Simulation summary

| Compound | Space group | Case | Functional | Remark | Result |
|---|---|---|---|---|---|
| tetragonal Al<sub>5</sub>PdZr | P4/mmm | - | HSE03 | - | near-Fermi-level density of states (DOS, window half-width ≈ 0.4 eV) 0.336 states/eV per atom |
| AlB2-type ScB<sub>2</sub> | P6/mmm | Sb<sub>Sc</sub> defect, 1/8 substitution | r2SCAN meta-GGA | - | near-Fermi-level density of states (DOS, window half-width ≈ 0.4 eV) 0.287 states/eV per atom |
| Ti2Ag | I4/mmm | Ir substituting for Ti, 1 in 18 | HSE06 hybrid DFT | doubtful: this method may have relaxed the cell to another structure than the given one | near-Fermi-level density of states (DOS, window half-width ≈ 0.4 eV) 0.533 states/eV per atom |
| tetragonal W<sub>2</sub>TaTi | P4mm | neutral H<sub>i</sub> defect, 32 atoms per supercell | SOGGA | - | near-Fermi-level density of states (DOS, window half-width ≈ 0.4 eV) 1.042 states/eV per atom |
| Na2CoSe2 | Ibam | Cr substituting for Co, 1 in 6 | GAM | not the ground state | near-Fermi-level density of states (DOS, window half-width ≈ 0.4 eV) 0.602 states/eV per atom; spin polarization near the Fermi level -46.67 %; total spin moment m<sub>s</sub> of the cell 15.86 μ_B; largest local magnetic moment (spin contribution) 2.559 μ_B |
| B2 FeCo | Pm-3m | Ge<sub>Fe</sub> defect, 1/16 substitution | DFT-LDA | - | near-Fermi-level density of states (DOS, window half-width ≈ 0.4 eV) 1.061 states/eV per atom; spin polarization near the Fermi level -64.92 %; total spin moment m<sub>s</sub> of the cell 65.24 μ_B; largest local magnetic moment (spin contribution) 2.582 μ_B |
| monoclinic ZrSc<sub>3</sub> | C2/m | - | r2SCAN+SOC | - | near-Fermi-level density of states (DOS, window half-width ≈ 0.4 eV) 1.495 states/eV per atom |
| triclinic In<sub>3</sub>S<sub>4</sub> | P-1 | neutral B<sub>i</sub> defect, 35 atoms per supercell | DFT (PBEsol) | - | near-Fermi-level density of states (DOS, window half-width ≈ 0.4 eV) 0.161 states/eV per atom |
| tetragonal GaPd<sub>2</sub>MgSr | I-4m2 | Al<sub>Ga</sub> defect, 1/5 substitution | DFT (PBEsol) | - | near-Fermi-level density of states (DOS, window half-width ≈ 0.4 eV) 0.447 states/eV per atom |
| Ca4MgIn3 | R-3m | - | HSE06 hybrid DFT | - | near-Fermi-level density of states (DOS, window half-width ≈ 0.4 eV) 0.394 states/eV per atom |
| cubic AuNb<sub>3</sub> | Pm-3n | La<sub>Nb</sub> defect, 16.7% La-doped | r2SCAN meta-GGA | - | near-Fermi-level density of states (DOS, window half-width ≈ 0.4 eV) 0.903 states/eV per atom |
| rhombohedral Cu<sub>3</sub>Pt<sub>4</sub> | R3 | - | DFT (PBEsol) | - | near-Fermi-level density of states (DOS, window half-width ≈ 0.4 eV) 0.792 states/eV per atom |
| rhombohedral ZrHf<sub>2</sub>C<sub>2</sub> | R-3m | Nb<sub>Zr</sub> defect, 1/7 substitution | r2SCAN meta-GGA | - | near-Fermi-level density of states (DOS, window half-width ≈ 0.4 eV) 0.455 states/eV per atom |
| TaWMo2S8 | Pm | neutral W-on-Mo antisite (site 2 of 2), 24-atom cell | MS-B86bl | - | near-Fermi-level density of states (DOS, window half-width ≈ 0.4 eV) 0.232 states/eV per atom |
| tetragonal Cu<sub>2</sub>Pt<sub>9</sub>W | P4/mmm | Ni<sub>Cu</sub> defect, 1/8 substitution | mBEEF | doubtful: the run may have ended in a false, metastable or unconverged electronic or spin state | near-Fermi-level density of states (DOS, window half-width ≈ 0.4 eV) 0.935 states/eV per atom; spin polarization near the Fermi level -0.45 %; total spin moment m<sub>s</sub> of the cell 0.222 μ_B; largest local magnetic moment (spin contribution) 0.039 μ_B |
| TiMo7 | P4/mmm | neutral Mo vacancy (site 4 of 4), 32-atom cell | SG4 | - | near-Fermi-level density of states (DOS, window half-width ≈ 0.4 eV) 0.691 states/eV per atom |